First-principles data

Calculations on H_i at the SiO₂/GaN interface for both polarities of GaN (z = 2.2 Å into the GaN from interface 2, GaN N face (0001̄) against SiO₂, coordination 1 N (q = +1) and 3 Ga (q = -1)) with TASK (remark: one site in one model; shallow levels aren't counted) yield a stable charge with the Fermi level at the VBM of GaN of 1 e and a stable charge with the Fermi level at the CBM of GaN of -1 e.
With TASK, we obtain for an N vacancy near the interface of pseudomorphic Al0.25Ga0.75N on GaN(0001) (0.9 Å into the GaN from interface 2, the N face, (000-1), of GaN against Al0.25Ga0.75N, at a site bonded to 1 Al + 3 Ga) (remark: one site in one model; shallow levels aren't counted) a stable charge with the Fermi level at the VBM of GaN of 3 e and a stable charge with the Fermi level at the CBM of GaN of -1 e.
With HSE06, we obtain for oxygen vacancy near the Al₂O₃/GaN(0001) interface (0.8 Å into amorphous Al₂O₃ from interface 1 (Ga face, (0001), of GaN)) (remark: one site in one model; shallow levels aren't counted; a lower structure may be missing) a stable charge with the Fermi level at the VBM of GaN of 2 e and a stable charge with the Fermi level at the CBM of GaN of 0.00 e.
With HISS, we obtain for an N vacancy near the interface of Si₃N₄ on the polar faces of GaN (5.5 Å deep in a-Si₃N₄ on Ga-face GaN (0001), interface 1, 3 Si neighbours) (remark: one site in one model; shallow levels aren't counted; includes a wider rearrangement of the stack; the defect moves or rebonds away from this site) a stable charge with the Fermi level at the VBM of GaN of 1 e and a stable charge with the Fermi level at the CBM of GaN of -1 e.